First-principles data

Q: What does HSE06 give for tetragonal Th2O2NH (space group P-4m2, tetragonal)?
A: The theoretical VBM–CBM gap is 3.88 eV.

Task: estimate the r²SCAN result for cubic Cs2TlVF6 (space group Fm-3m, cubic).
Answer: formation energy -2.98 eV per atom

Q: What does r²SCAN give for tetragonal RbMn2Bi2 (space group I4/mmm, tetragonal)?
A: The atomic volume is 30.5 Å³/atom.

Task: estimate the r²SCAN result for rhombohedral Ra3MoO6 (space group R-3, rhombohedral).
Answer: total magnetic moment per atom 0.00 μ_B/atom

Q: What does r²SCAN give for RbNaIrO4 (space group P2/c)?
A: The total magnetic moment per atom is 0.00 μ_B/atom.

Q: What does r²SCAN give for monoclinic Cs4CuO4 (space group C2/m, monoclinic) (remark: the magnetic order is undecided)?
A: The total magnetic moment per atom is 0.11 μ_B/atom.

Q: What does HSE06 give for tetragonal thallium monotelluride (space group I4/mcm, tetragonal)?
A: The theoretical VBM–CBM gap is 0.16 eV.

Task: estimate the r²SCAN result for tetragonal CsF2 (space group I4/mmm, tetragonal).
Answer: total magnetic moment per atom 0.00 μ_B/atom

Q: What does r²SCAN give for hexagonal EuMnSi (space group P6_3/mmc, hexagonal)?
A: The total magnetic moment per atom is 0.00 μ_B/atom.

Task: estimate the r²SCAN result for monoclinic La6Pd7Bi6 (space group Cm, monoclinic) (no spin).
Answer: atomic volume 26.6 Å³/atom

Q: What does r²SCAN give for orthorhombic GdMg5Pt2 (space group Immm, orthorhombic)?
A: The total magnetic moment per atom is 0.00 μ_B/atom.

Q: What does HSE06 give for monoclinic Ba2PbPoO6 (space group C2/m, monoclinic)?
A: The formation energy is -1.73 eV per atom.